First-principles data

We ran PBEsol on tetragonal GaAg3Mg4 in #123 and found that its formation energy is -0.22 eV/atom.
When In2AlNSb2 in P3m1 is calculated with r2SCAN, the cell volume per atom is 26.0 Å³ per atom.
We ran MACE-MPA-0 (machine-learned potential) on orthorhombic Co4PdLa in #65 and found that its minimum optical phonon frequency ω_min at the Γ point (imaginary modes negative) is 76.17 1/cm.
We ran PET-OMAD-S (machine-learned potential) on Ca2GeSe3 in P-3m1 and found that its formation energy is -1.40 eV/atom.
When orthorhombic TaScB4 in #71 is calculated with SevenNet-l3i5 (machine-learned potential), the cell volume per atom is 9.4 Å³ per atom.
We ran SCAN+rVV10 on tetragonal Rh3TiY2 in #123 and found that its computed energy band gap is 0.00 eV.
When trigonal TiSiC2 in #156 is calculated with r2SCAN (remark: doubtful), the effective mass of electrons is 0.30 mₑ.
When Mg2CdZnTe4 in P3m1 is calculated with r2SCAN, the reciprocal of the direction-averaged inverse hole effective mass is 0.375 mₑ.
When tetragonal Al5Ni2IrRu2 in #99 (-3% uniaxial strain along [100]) is calculated with PBEsol, the cell volume per atom is 12.5 Å³ per atom.
When hexagonal TlIn2RbSe4 in #187 (-2% biaxial strain in the (10-10) plane) is calculated with PBEsol, the minimum optical phonon frequency ω_min at the Γ point (imaginary modes negative) is 36.33 1/cm.
We ran PBEsol on tetragonal GaInAg2S4 in #121 (remark: doubtful: two programs disagree under PBEsol) and found that its c-axis phonon thermal conductivity κph at T = 300 K is 1.242 W m⁻¹ K⁻¹.
When tetragonal Ir2Ti2Ca in #139 is calculated with MACE-MPA-0 (machine-learned potential), the incompressibility is 116 GPa.